First-principles data

B3LYP gives dimolybdenum carbide (Mo<sub>2</sub>C) in #60 a mean atomic volume of 12.6 Å³/atom.